DFT results

Within RPBE ΔSCF on r2SCAN+rVV10 geometries, a surface W atom (bonded to 10 W, and to F and S of the adsorbate; 0.1 Å above the adsorbate-free surface's top heavy atom) beside reacted SF4 (split into S (on W) and 4 × F (on W)) on adsorbate-free W (110) facet (surface concentration Γ = 0.88 nm⁻²) (remark: its lab check passed, but had no case like this; other products may be lower) is found to have a BE(W 4f7/2) relative to the Fermi edge with single-line experimental calibration of 31.62 eV and a binding energy offset of the tungsten 4f7/2 photoemission peak from the substrate's own peak of 0.23 eV.